First-principles data

We ran r²SCAN on Rb2Pt(H2O2)(CN)4 (space group C2/c, no. 15) and found that its bandgap pressure coefficient α_P is -662 meV/GPa, its theoretical volumetric deformation potential of the energy gap is 8.18 eV, its theoretical direct band gap deformation potential ∂E_g,dir/∂ln V is 8.18 eV and its bulk modulus is 12.4 GPa.